DFT results

compound & symmetry & case & functional & enthalpy of formation [eV atom⁻¹] \\
\hline
lead beryllium tin telluride (Pb₇BeSn₂₄Te₃₂) & #160 & - & HSEsol & -0.3 \\
sodium iron chromium oxide (Na₃Fe₄CrO₉) & #15 & - & r²SCAN+rVV10 & -1.9 \\
calcium titanium tungsten nitride (Ca₃₂Ti₇WN₃₂) & #1 & - & r²SCANh & -1.3 \\
Cd₅SeS₄ & #119 & - & r²SCAN+rVV10 & -0.8 \\
hafnium gallium carbide (Hf₄GaC₂) & #63 & - & r²SCAN & -0.8 \\
lead gold zirconium oxide (Pb₁₆AuZr₁₅O₄₈) & #1 & - & r²SCAN & -2.6 \\
indium aluminum phosphide (In₃AlP₄) & #215 & - & r²SCAN & -0.5 \\
BiGaO3 & Pcca & - & HSE & -1.5 \\
Al₈In₉Ag₁₈BO₃₆ & #164 & - & r²SCANh & -1.5 \\
copper tantalum oxide (CuTaO₃) & #12 & - & GGA-PBEsol & -2.1 \\
La4MgTi3O12 & P-1 & - & HSE & -3.4 \\
Sr2MnZrO6 & Fm-3m & - & r²SCAN+U & -3.1 \\
Zr-Zn-Ga compound Zr₄ZnGa₃ & #25 & - & r²SCAN & -0.6 \\
Hf₄CN₄ & #87 & non-spin-polarized & r²SCAN & -1.6 \\
beryllium gallium telluride (BeGa₂Te₄) & #82 & - & r²SCAN+rVV10 & -0.4 \\
MgSc2Te4 & C2/m & - & r²SCAN+rVV10 & -1.3 \\
ScTaO4 & C2/m & - & r²SCAN & -3.5 \\
Fe₃Mg₄CaP₁₆O₄₈ & #2 & - & r²SCAN+U & -2.6 \\
La2Ir2Ga & Cmce & - & r²SCAN & -0.8 \\
niobium vanadium oxide (NbVO₅) & #129 & - & r²SCAN & -2.7 \\
rubidium cadmium tin phosphide (Rb₂Cd₃SnP₄) & #164 & - & HSE06+D3 & -0.3 \\
UFeIr2 & P4/mmm & - & r²SCAN & -0.5 \\
copper cadmium gallium sulfide (CuCd₂GaS₄) & #121 & - & HSE & -0.7 \\
copper hafnium nitride (CuHf₄N₃) & #166 & - & r²SCAN & -1.4 \\